Computed values

L12-ordered CuAu₃, (111) surface, 4.6 Å thin film
functional: PBE
remark: doubtful: it includes the strain energy of another functional's geometry
γ_surf: 0.94 J/m2

TiGeO₄ (space group Cmmm, #65), (100) surface, 9.6 Å thin film
functional: PBEsol
γ_surf: 0.77 J/m2

MgLuLi2 (space group Fm-3m), (110) surface, 5.0 Å film
functional: PBE
γ_surf: 0.62 J/m2

rutile VO₂, (001) surface, 5.7 Å thin film
functional: PBE+U
remark: doubtful: it includes the strain energy of another functional's geometry
γ_surf: 0.52 J/m2

B2 BeNi, (110) surface, 9.1 Å thin film
functional: SevenNet-0 (machine-learned potential)
γ_surf: 2.10 J/m2

wurtzite ZnS (space group P63mc), (10-10) surface, 16.2 Å film
functional: PBE
remark: doubtful: it includes the strain energy of another functional's geometry
γ_surf: 0.36 J/m2

RuIr (space group R3̄m, #166), (101̄1) surface, 9.4 Å thin film
functional: PBE
γ_surf: 2.74 J/m2

tetrataenite (NiFe), (110) surface, 3.5 Å thin film
functional: MACE-MPA-0 (machine-learned potential)
γ_surf: 2.08 J/m2

ullmannite-type PdSbS, (001) surface, 9.4 Å thin film
functional: r²SCAN
remark: doubtful: it includes the strain energy of another functional's geometry
γ_surf: 0.52 J/m2

YNaOS (space group P3m1, #156), (112̄0) surface, 6.4 Å thin film
functional: SevenNet-0+D3(BJ) (machine-learned potential)
γ_surf: 0.59 J/m2

thenardite-type Ag₂SO₄, (010) surface, 11.3 Å thin film
functional: MACE-MPA-0 (machine-learned potential)
γ_surf: 0.21 J/m2

LaYV₂O₈ (space group I4̄m2, #119), (100) surface, 7.3 Å thin film
functional: PBE
remark: doubtful: it includes the strain energy of another functional's geometry
γ_surf: 0.41 J/m2

rutile SnO₂ (space group P4₂/mnm, #136), (110) surface, 6.7 Å thin film
functional: SCAN
remark: doubtful: it includes the strain energy of another functional's geometry
γ_surf: 1.26 J/m2

hcp Fe (space group P6₃/mmc, #194), (0001) surface, 9.6 Å thin film
functional: MEAM (force field)
γ_surf: 2.11 J/m2
lab value: Fe (δ, Im-3m): mean surface energy = 2.22 J/m² (high temperature, printed temperature unit doubtful)

rhombohedral Bi (space group R-3m), (11-20) surface, 6.9 Å film
functional: SevenNet-0 (machine-learned potential)
γ_surf: 0.28 J/m2
lab value: Bi (phase not stated): mean surface energy = 0.55 J/m² (523 K)

TiTa₃C₃ (space group R3m, #160), (112̄0) surface, 7.7 Å thin film
functional: PBE
remark: doubtful: it includes the strain energy of another functional's geometry
γ_surf: 3.57 J/m2

ordered Cd₀.₅Hg₀.₅S₀.₅Se₀.₅ (space group R3m, #160), (112̄0) surface, 4.2 Å thin film
functional: PBE+D3
remark: doubtful: it includes the strain energy of another functional's geometry
γ_surf: 0.35 J/m2

Pb₂SnS₂Se (space group P3m1, #156), (112̄0) surface, 4.3 Å thin film
functional: WC
remark: doubtful: it includes the strain energy of another functional's geometry
γ_surf: 0.32 J/m2

tetragonal SrTiO₃, (100) surface, 5.5 Å thin film
functional: PBE
remark: doubtful: it includes the strain energy of another functional's geometry
γ_surf: 0.82 J/m2

Ga5PAs4 (space group R3m), (11-20) surface, 4.0 Å film
functional: PET-OMAD-S+D3(BJ) (machine-learned potential)
γ_surf: 0.84 J/m2

ordered Ta₀.₅Nb₀.₅C (space group P4/mmm, #123), (110) surface, 6.6 Å thin film
functional: PW91
remark: doubtful: it includes the strain energy of another functional's geometry
γ_surf: 1.58 J/m2

gamma′-TaCo₃, (111) surface, 6.2 Å thin film
functional: PBEsol
γ_surf: 3.14 J/m2

In2Al3As5 (space group R3m), (11-20) surface, 6.2 Å film
functional: PBE
remark: doubtful: it includes the strain energy of another functional's geometry
γ_surf: 0.62 J/m2

In₅N₄As (space group Imm2, #44), (100) surface, 5.5 Å thin film
functional: SevenNet-l3i5 (machine-learned potential)
γ_surf: 0.84 J/m2